Ca2RhPdN (P4/mmm) | r²SCAN | imaginary part of the interband dielectric function at 3 eV 5.6 | imaginary part of the interband dielectric function at 5 eV 3.4
Rb2ZnSeS (P21/m) | r2SCAN+rVV10 | electron effective mass along b 0.21 mₑ | effective electron mass along a* 0.33 mₑ | electron effective mass along the c axis 0.46 mₑ
PrRu2P2 (I4/mmm) | r²SCAN | real dielectric function ε_1(633 nm) 5.6 | absorptive part ε_2 of the complex permittivity for 633 nm light 12
YCu2In5 (Immm) | r²SCAN | real dielectric function ε_1(633 nm) -15 | absorptive part ε_2 of the complex permittivity for 633 nm light 36
Sc2Mo4Ni3C3 (C2/c) | r²SCAN | nearest-neighbour bond length d(Mo–C) 2.03 Å | nearest-neighbour bond length d(Sc–C) 2.36 Å | nearest-neighbour bond length d(Mo–Ni) 2.61 Å
NaTeBr4 (Cccm) | HSE | theoretical E_g 0.00 eV
Sr2YPt4Sn3 (P-4m2) | r²SCAN | spectral position of the reflectivity minimum 660 nm | reflectance at the dip 47 %
(C2H6OS)(CHBr3) (Cc) | r2SCAN+rVV10 | bandgap pressure coefficient α_P 25.4 meV/GPa | theoretical hydrostatic deformation potential of the gap (dE_g/dlnV) -0.23 eV | theoretical dE_g^dir/d ln V -0.83 eV | hydrostatic bulk modulus 9.2 GPa
PdPt3B2 (Pm) | r²SCAN | worst-axis ρ_0λ 20.1 ×10⁻¹⁶ Ω m²
elpasolite Rb2KGaF6 (Fm-3m) | HSE | theoretical E_g 8.46 eV
EuHfSi2O7 (C2) | r2SCAN+U | mean local plus induced spin moment per Eu atom 6.99 Bohr magnetons
C11H11NO2 (P21) | r2SCAN+rVV10 | heat of formation -0.22 eV per atom